{"formula": "pair of neutral F and V atoms in vacuum", "case": "state: lowest found, energy reference: free atoms", "xc": "scalar-relativistic Hartree-Fock", "remark": "not checked against measurements", "interaction potential at an internuclear distance of 0.4 Å [eV]": 902.7, "interaction potential at an internuclear distance of 0.45 Å [eV]": 654.5, "interaction potential at an internuclear distance of 0.5 Å [eV]": 471.4, "interaction potential at an internuclear distance of 0.6 Å [eV]": 248.0, "interaction potential at an internuclear distance of 0.7 Å [eV]": 137.3, "interaction potential at an internuclear distance of 0.8 Å [eV]": 80.32}
{"formula": "pair of neutral Rb and Pd atoms in vacuum", "case": "state: lowest found, energy reference: free atoms", "xc": "scalar-relativistic PBE0", "remark": "not checked against measurements", "interaction potential at an internuclear distance of 1.3 Å [eV]": 47.39, "interaction potential at an internuclear distance of 1.4 Å [eV]": 29.91, "interaction potential at an internuclear distance of 1.5 Å [eV]": 18.61, "interaction potential at an internuclear distance of 1.6 Å [eV]": 11.31, "interaction potential at an internuclear distance of 1.8 Å [eV]": 3.633, "interaction potential at an internuclear distance of 2 Å [eV]": 0.603}
{"formula": "pair of neutral Zr and Ag atoms in vacuum", "case": "state: lowest found, energy reference: free atoms", "xc": "scalar-relativistic LDA", "remark": "not checked against measurements", "interaction potential at an internuclear distance of 2.2 Å [eV]": -1.649, "interaction potential at an internuclear distance of 2.4 Å [eV]": -2.304}
{"formula": "pair of neutral N and Fe atoms in vacuum", "case": "state: lowest found, energy reference: free atoms", "xc": "scalar-relativistic CCSD(T)", "remark": "not checked against measurements", "interaction potential at an internuclear distance of 0.125 Å [eV]": 8954.9, "interaction potential at an internuclear distance of 0.15 Å [eV]": 6510.3, "interaction potential at an internuclear distance of 0.2 Å [eV]": 3713.7, "interaction potential at an internuclear distance of 0.25 Å [eV]": 2286.8, "interaction potential at an internuclear distance of 0.3 Å [eV]": 1504.0, "interaction potential at an internuclear distance of 0.35 Å [eV]": 1043.3}